r²SCAN predicts that KH3F4 (R-3c) has a theoretical band gap of 8.5 eV.
DD-r²SCANH with spin-orbit coupling predicts that Li₄TiCuP₃ (#44) has a theoretical band gap of 1.6 eV.
HSE06 gives MgAlSbTe (#31) a theoretical band gap of 2.3 eV.
HSE06 gives NaAsTe₂ (#166) a theoretical band gap of 1.2 eV.
GGA-PBEsol gives CaNiN (P4/mmm) a theoretical band gap of 0.0 eV.
r²SCAN gives Li₂Pd₃ (#166) a theoretical band gap of 0.0 eV.
DD-r²SCANH with spin-orbit coupling gives BaTaNbO₆ (#26) a theoretical band gap of 5.0 eV.
HSE06 gives LiYW2O8 (I-4) a theoretical band gap of 5.4 eV.
HSE06 predicts that B1 sodium hydride has a theoretical band gap of 4.8 eV.
HSE06 gives ZnIn₂ZrS₅ (#156) a theoretical band gap of 0.8 eV.
r²SCAN+rVV10 gives SrRh₂BP (#107) a theoretical band gap of 0.0 eV.
GGA-PBEsol gives CaY₃ScSi₃ (#162) a theoretical band gap of 0.0 eV.
r²SCAN gives LiSrIrH₆ (#216) a theoretical band gap of 3.8 eV.
HSE06 predicts that tantalum oxide phosphate (#44) has a theoretical band gap of 5.2 eV.
r²SCAN gives CsTh₂S₃ (#164) a theoretical band gap of 0.0 eV.
HSE06 predicts that Ba5Zr5Ge2S19 (C2/m) has a theoretical band gap of 1.8 eV.